Calculated properties

hybrid DFT (HSE06) gives fluorine incorporated in place of oxygen in the amorphous InGaZnO$_{4}$ network (at an O site originally bonded to Ga at 1.81 Å, Zn at 2.00 Å, In at 2.10 Å) (remark: a learned potential made the glass; not checked against measurements; one site in one model) an energy change on filling the oxygen vacancy from ½F$_{2}$ (charge 0 before and +1 after, Fermi level at the conduction band edge, negative if favourable) of -4.18 eV and an energy change on filling the oxygen vacancy from ½F$_{2}$ (charge +2 before and +1 after, Fermi level at the conduction band edge, negative if favourable) of -4.18 eV.

r²SCAN+rVV10 gives Ni adatom on a free-standing graphene monolayer with one missing C atom (where it lands) a q$_{Bader}$(Ni) of 0.56 e, a Ni magnetic moment (Hirshfeld) of 0.00 μB, a total spin moment M$_{tot}$ of 0 μB and a shortest nickel–carbon distance of 1.77 Å.

transition-state theory on r²SCAN+rVV10 predicts that the reaction O-[C4H12NSi]* + HfCp2Cl2 → O-Hf(C5H5)2Cl* + [C4H12NSi]Cl (HfCp2Cl2 = dichlorobis(cyclopentadienyl)hafnium) at a full inhibitor layer of bis(dimethylamino)dimethylsilane (bound by SiMe2(NMe2)2 + H* → SiC4H12N* + C2H7N; 2.1 per nm²) on OH-terminated amorphous SiO$_{2}$ (4.1 OH nm⁻²) (1.45 nm² cell, gas at 10 Pa) (remark: not checked against measurements; a higher saddle may lie on the way; one patch of a glass that a learned potential made; the slab has a lower form; with estimated vibrations) has a log10(net TOF / s⁻¹) at 150 °C, without competing reactions of -31.7, a log10(net TOF / s⁻¹) at 250 °C, without competing reactions of -26.2 and a log10(net TOF / s⁻¹) at 350 °C, without competing reactions of -22.5.

r²SCAN+rVV10//rev-vdW-DF2 gives MoF$_{4}$* on O-precovered Mo(110), 8.0 O nm⁻² (1.12 nm² cell) (remark: the same calculation in rev-vdW-DF2 missed its lab check on clean surfaces; the layer rearranges into a higher form than its reference, and a lower one may exist) an adsorption energy E$_{ads}$ (negative = bound) of -3.37 eV and a ΔΔE_ads vs. clean surface (positive = weaker binding) of 1.13 eV.

rev-vdW-DF2//r²SCAN+rVV10 predicts that H2O2 adsorbed on Si(111), with one H on each top Si atom (coverage 0.87 per nm², reacted: split into 2 × OH (on Si), 1 O-O bond opened) (remark: not checked against measurements; other products may be lower) has a ΔE$_{ads}$, reactive, from the gas phase (exothermic < 0) of -4.02 eV.

optB88-vdW//r²SCAN+rVV10 predicts that the reaction [C5HF6O2]* + Mo(CO)6 → [C5HF6O2]Mo(CO)5* + CO at a full inhibitor layer of hexafluoroacetylacetone (enol) (bound by Hhfac → C5HO2F6* + ½ H2; 2.0 per nm²) on bare W(110) (1.48 nm² cell) (remark: not checked against measurements; the top may be a constrained point on the way into the layer) has a transition-state energy relative to the separated reactants of 0.35 eV.

r²SCAN+rVV10//rev-vdW-DF2 predicts that the conversion of adsorbed NH$_{3}$ and adsorbed oxygen into adsorbed NH$_{2}$ and adsorbed OH on Rh(111) (remark: the same calculation in rev-vdW-DF2 missed its lab check; a lower minimum lies just before the saddle; the slab's lower magnetic state isn't used) has an activation barrier from reactants adsorbed at infinite separation of 1.04 eV.

PBEsol on rescaled r²SCAN geometries gives F at a vacancy trap on the Al sublattice of Ru$_{2}$Al$_{3}$ (I4/mmm, no. 139) (the lowest of the inequivalent Al sites, F next to 4 Al and 1 Ru, including the vacancy's formation, F taken from HF with release of H2, removed Al referred to the pure element) (remark: not checked against measurements) a solution energy without ZPE correction of 4.02 eV and an energy of solution corrected for zero-point vibrations using r2SCAN frequencies of 3.95 eV.

PBEsol + transition-state theory with r²SCAN vibrations predicts that Hf$_{2}$Si (I4/mcm, no. 140) (0.2 at.% excess Hf) (remark: the same calculation in r2SCAN missed its lab check on diffusion in compounds; a lower path may exist) has a local Arrhenius slope −k$_{B}$ ∂ln D/∂(1/T) at 300 °C for net-transport, non-tracer D of Hf within the basal plane of 5.70 eV, a log10[D_Hf (cm² s⁻¹)] for net mass transport, not tracer diffusion, at 100 °C, ⊥ c of -79.4, a log10[D_Hf (cm² s⁻¹)] for net mass transport, not tracer diffusion, at 300 °C, ⊥ c of -52.5 and a log10[D_Hf (cm² s⁻¹)] for net mass transport, not tracer diffusion, at 400 °C, ⊥ c of -45.1.

DFT (r2SCAN) gives a Ga atom (bonded to 4 O; 3.02 Å from the defect) at interstitial H (charge -1; as a hydroxyl; nearest metals Zn at 2.5 Å, Zn at 2.7 Å, Zn at 2.8 Å, Ga at 2.9 Å and Ga at 3.0 Å) in amorphous gallium-zinc oxide (1:2 Ga:Zn) (remark: such values missed their lab check; a learned potential made the glass; it may ionize in a larger cell; metals trap two of the electrons, and in HSE06 such forms are almost never as stable as charge +1) a ⁷¹Ga quadrupolar coupling constant C_Q of 16.7 MHz and an EFG asymmetry parameter η of 0.81.

B2GP-PLYP-D3(BJ)//ωB97X-D3(BJ) gives the gas-phase dissociative ionization e⁻ + NbO(OMe)3 → NbO(OMe)2⁺ + OCH3 + 2 e⁻ (remark: not checked against measurements) a thermochemical threshold E$_{th}$(0 K) of 11.66 eV.

r²SCAN+rVV10//rev-vdW-DF2 predicts that solid Ni(S2CNEt2)2 (molecular crystal, space group P21/c, 2 formula units per primitive cell) (remark: the same calculation in rev-vdW-DF2 missed its lab check on differences between like compounds) has a static sublimation energy without vibrational contributions of 166.9 kJ mol⁻¹ and an enthalpy of sublimation at 298 K of 163.8 kJ mol⁻¹.

PBEsol on r²SCAN geometries gives vacancy-mediated migration of Ag in TaC (Fm$\bar{3}$m, no. 225) (on C's site, paired with a vacancy of C, rich limits set by the pure elements or spontaneous vacancies, ignoring other compounds) (remark: the same calculation in r2SCAN missed its lab check; diffusion in real samples may be far faster) an activation energy of diffusion with equilibrium vacancies, Ta-rich of 3.16 eV and an activation energy of diffusion with equilibrium vacancies, C-rich of 3.59 eV.

PBEsol on HSE06 geometries predicts that the model's 8 O atoms bonded to two Ga and one Hf in the amorphous HfO2 in a stack of HfO$_{2}$ on gallium-terminated (001) GaAs (remark: atoms' shifts narrowly missed their lab check; one small model of the interface) has an avg. initial-state O 1s CLS vs. mean BE in the a-HfO$_{2}$ interior of 0.43 eV, an initial-state O 1s XPS shift (minimum, referenced to the average peak position inside the amorphous HfO$_{2}$ film) of 0.05 eV and a max. initial-state O 1s BE shift (vs. mean BE inside the a-HfO$_{2}$) of 0.74 eV.

HSE06 + Boltzmann transport with a constant relaxation time predicts that Lu5NiPb3 (P63/mcm) (r2SCAN structure) (remark: the same calculation in r2SCAN missed its lab check on Hall coefficients for a constant mean free path) has a weak-field ordinary Hall coefficient at 295 K with the magnetic field along the a axis of -4.89 ×10⁻¹⁰ m³/C, an ordinary Hall resistivity per unit field ρ$_{H}$/B at 295 K for weak B along c (negative for electron-like conduction) of -2.00 ×10⁻¹⁰ m³/C and an ordinary ⟨R$_{H}$⟩ (295 K, B → 0, orientation average) of -3.93 ×10⁻¹⁰ m³/C.

LAK ΔSCF on r²SCAN geometries predicts that an O atom (of a hydroxyl; neighbours Ga at 1.93 Å (which has 4 O), Zn at 2.01 Å (5 O), In at 2.30 Å (6 O); H at 0.974 Å; 0.97 Å from the defect) at interstitial H (charge -1; as a hydroxyl; nearest metals Ga at 2.3 Å, Zn at 2.5 Å, In at 2.7 Å, In at 2.8 Å and Zn at 2.8 Å) in amorphous InGaZnO_x (In/Ga/Zn molar ratio 2/1/1) (remark: a learned potential made the glass; it may ionize in a larger cell; metals trap two of the electrons, and in HSE06 such forms are almost never as stable as charge +1; includes a lasting rearrangement of the glass; without the cell's charged background, about 0.2 eV higher per unit of positive charge) has a core-electron binding energy shift ΔCEBE of O 1s from the O mean in the defect-free film of 2.37 eV.

a collision-limit estimate on PBE0-D3(BJ) with Lindemann falloff predicts that the gas-phase reaction AlH2(Me-amd) → AlH2 + Me-amd (Me-amd: N,N'-dimethylacetamidinate) (remark: not checked against measurements) has a lg(k$_{upper}$ / s⁻¹) at 300 °C, 100 Pa of N$_{2}$ of -25.1.

scalar-relativistic Hartree-Fock predicts that a two-atom system of uncharged Cl and Cd in free space (lowest electronic state found, relative to the separate atoms) (remark: not checked against measurements) has an interaction energy at a separation of 1.3 Å of 36.20 eV, an interaction energy at a separation of 1.4 Å of 23.92 eV, an interaction energy at a separation of 1.5 Å of 15.38 eV, an interaction energy at a separation of 1.6 Å of 9.456 eV, an interaction energy at a separation of 1.8 Å of 2.626 eV and an interaction energy at a separation of 2 Å of -0.370 eV.

r²SCAN+rVV10 gives an Ir self-adatom on Ir(111) with 25 at.% Ni in the outermost layer (remark: this method missed its lab check on metal adatoms; the slab's magnetism may be an artefact; the added element's arrangement is assumed) a ΔE$_{ads}$ from the free atom (negative = exothermic) of -5.858 eV.

ωB97M-V/SMD//B3LYP-D4 gives H$_{3}$PO$_{4}$-assisted hydrolysis of the Si–N bond in the silicon nitride cluster model Si(NH$_{2}$)(OH)$_{2}$-N(SiH$_{3}$)$_{2}$ in aqueous solution (3 further explicit waters, etchant at 1 mol/L, associative path) (remark: this method missed its lab check) an electronic energy change on forming the reactant complex from the isolated reactants of -84.6 kJ mol⁻¹, an electronic energy of the Si–O bond-forming first transition state with respect to the separated reactants of -58.4 kJ mol⁻¹, an electronic energy of intermediate 1 (adduct) referenced to the infinitely separated reactants of -75.1 kJ mol⁻¹, an electronic energy ΔE of the second TS (transfer of H) measured from the separated reactants of -70.5 kJ mol⁻¹, an INT2 (adduct) electronic energy relative to infinitely separated reactants of -71.2 kJ mol⁻¹ and a ΔE$_{el}$ of the H-transfer transition state TS3 vs. separated reactants of -62.1 kJ mol⁻¹.

r²SCAN+rVV10 gives one N2 molecule in amorphous Al2SiO5 (at one cell's lowest site, centred 2.6 Å from the nearest atom of the undisturbed glass, closest contact N to O 2.67 Å, at rest) (remark: a learned potential made the glass) a net molecular charge (Bader) of -0.04 e, a bond length of the molecule of 1.113 Å, a max. atomic displ. (host atoms) of 0.15 Å and a ΔE$_{strain}$ of the amorphous host of 0.09 eV.

ωB97M-V//ωB97X-D3(BJ) predicts that the reaction SnClBr(g) + e⁻ → SnBr⁺(g) + Cl⁻(g) + e⁻ (remark: not checked against measurements) has a thermochemical threshold E$_{th}$(0 K) of 7.39 eV.

HSE06-D3(BJ)//r²SCAN+rVV10 gives the etch step (*Si)2(*SiF)GeF → the surface without it + GeF2(g) (GeF2 leaving, with its neighbour's F) on Si$_{0.5}$Ge$_{0.5}$(100)-(2×1) surface, each dimer atom capped by one F (at a site where one Ge atom starts bonded to F at 1.74, Si at 2.40, Si at 2.41, Si at 2.46 Å, 1.22 nm² cell) (remark: r2SCAN+rVV10 missed its lab check on barriers; for the first to leave a perfect terrace; one random arrangement of the alloy; the products lie above the transition state; the saddle covers only part of the step) an activation barrier of 2.02 eV.

LC-ωPBE-D3(BJ)/SMD//B3LYP-D4 predicts that peracetic acid oxidation of the Ge–Ge bond of the Ge model cluster GeH(GeH$_{3}$)$_{2}$–GeH$_{3}$ in water (3 further explicit waters, etchant at 1 mol/L, one-step oxidation) (remark: this method missed its lab check; B3LYP-D4 and ωB97M-V disagree, so the saddle may be misplaced; ωB97M-V's barriers for Ge and SiGe are far above those from measured etch rates) has an activation free energy at 25 °C (largest rise from the reactants or any earlier minimum) of 175.9 kJ mol⁻¹ and a log10 of the Eyring rate constant per bond (s⁻¹) at 25 °C and 1 M etchant of -18.0.